{"formula": "TaLuP₂Cl₂", "sg": "R3̄m", "xc": "PBE", "theoretical density [g/cm3]": 6.284, "⟨dNN⟩ [Å]": 2.578, "cell parameter a [Å]": 4.602, "length of lattice vector c [Å]": 21.13, "⟨d⟩ from the Lu site to its 8 NNs [Å]": 2.964}
{"formula": "PbCd₅Se₆", "sg": "P3̄m1", "xc": "PBEsol", "theoretical density [g/cm3]": 7.452, "⟨dNN⟩ [Å]": 2.825, "cell parameter a [Å]": 4.024, "length of lattice vector c [Å]": 19.75, "⟨d⟩ from the Pb site to its 6 NNs [Å]": 2.998}
{"formula": "SnReSe₄", "sg": "P6̄m2", "xc": "PBE+D3(BJ)", "theoretical density [g/cm3]": 7.715, "⟨dNN⟩ [Å]": 2.635, "cell parameter a [Å]": 3.570, "length of lattice vector c [Å]": 12.11, "⟨d⟩ from the Re site to its 6 NNs [Å]": 2.555}
{"formula": "HfSiCN", "sg": "R3m", "xc": "PBEsol", "theoretical density [g/cm3]": 9.737, "⟨dNN⟩ [Å]": 2.075, "cell parameter a [Å]": 2.989, "length of lattice vector c [Å]": 15.38, "⟨d⟩ from the Si site to its 6 NNs [Å]": 2.039}
{"formula": "MnBaSO₂", "sg": "P4/mmm", "xc": "LDA", "theoretical density [g/cm3]": 6.051, "⟨dNN⟩ [Å]": 2.203, "cell parameter a [Å]": 3.992, "length of lattice vector c [Å]": 4.415, "⟨d⟩ from the Ba site to its 12 NNs [Å]": 2.925}
{"formula": "ScTlZnO₄", "sg": "R3m", "xc": "PBE", "theoretical density [g/cm3]": 6.597, "⟨dNN⟩ [Å]": 2.071, "cell parameter a [Å]": 3.488, "length of lattice vector c [Å]": 27.14, "⟨d⟩ from the Sc site to its 5 NNs [Å]": 2.058}
{"formula": "Ge₂SnN₄", "sg": "R3m", "xc": "PBE", "theoretical density [g/cm3]": 6.649, "⟨dNN⟩ [Å]": 2.003, "cell parameter a [Å]": 6.068, "length of lattice vector c [Å]": 15.04, "d_avg (Sn site to first-shell neighbours) [Å]": 2.111}
{"formula": "Ti₇ZrSi₈", "sg": "Pmmm", "xc": "PBEsol", "theoretical density [g/cm3]": 4.631, "⟨dNN⟩ [Å]": 2.628, "cell parameter a [Å]": 3.652, "lattice parameter b [Å]": 7.626, "length of lattice vector c [Å]": 8.381, "⟨d⟩ from the Zr site to its 12 NNs [Å]": 2.806}
{"formula": "SnGe2O3", "sg": "I4/mmm", "xc": "PBEsol", "theoretical density [g/cm3]": 5.080, "⟨dNN⟩ [Å]": 2.033, "cell parameter a [Å]": 3.257, "length of lattice vector c [Å]": 19.22, "⟨d⟩ from the O site to its 6 NNs [Å]": 2.430}
{"formula": "InScAl4N6", "sg": "P3m1", "xc": "PBEsol", "theoretical density [g/cm3]": 4.101, "⟨dNN⟩ [Å]": 1.923, "cell parameter a [Å]": 3.237, "length of lattice vector c [Å]": 15.69, "⟨d⟩ from the Sc site to its 4 NNs [Å]": 2.042}
{"formula": "B2 AlRu", "case": "-1.5% biaxial strain in the (001) plane", "lab value": "unstrained AlRu (B2, Pm-3m): density = 7.95 g/cm³", "xc": "PBEsol", "theoretical density [g/cm3]": 8.193, "⟨dNN⟩ [Å]": 2.565, "shortest Ru–X distance (X in the first shell) [Å]": 2.565, "longest Ru–X distance (X = first-shell neighbor) [Å]": 2.565, "strain along the (001) plane normal [%]": 1.467}
{"formula": "NbFeTe₂Se₂", "sg": "P6̄m2", "xc": "rVV10", "theoretical density [g/cm3]": 6.500, "⟨dNN⟩ [Å]": 2.656, "cell parameter a [Å]": 3.580, "length of lattice vector c [Å]": 12.94, "⟨d⟩ from the Te site to its 3 NNs [Å]": 2.817}